Computed values

crystal & case & method & remark & stable charge state at the VBM of amorphous InGaZn$_{4}$O$_{7}$ [e] & stable charge state at the CBM of amorphous InGaZn$_{4}$O$_{7}$ [e] \\
\hline
O_i near the a-Al$_{2}$O$_{3}$/a-InGaZn$_{4}$O$_{7}$ interface & on the a-Al$_{2}$O$_{3}$ side, 4.4 Å from interface 1, bonds to Al: 3 at charge +2, 4 at charge -2 & HISS & one site in one model; shallow levels aren't counted; includes a wider rearrangement of the stack; the defect moves or rebonds away from this site; its depth differs with its charge & 2 & -2 \\